| formula | symmetry | system | theory | result |
|---|---|---|---|---|
| magnesium orthosilicate | P3̄m1, trigonal | -2.4% equibiaxial strain in (0001) | DFT (PBEsol) | mean electron mass 0.41 m_e |
| SrSb₄O₆Br₂ | I4/mmm, tetragonal | - | r2SCAN+D3(BJ) | hole mass (harmonic mean over directions) 1.080 m_e |
| GaNi₅Ti₄ | P4/mmm, tetragonal | - | MS1 | energy of formation -0.4 eV/atom |
| GaKBr₆ | P1, triclinic | -3% axial strain in the [001] direction | DFT (r2SCAN) | longest distance from K to its first shell of neighbours 3.973 Å |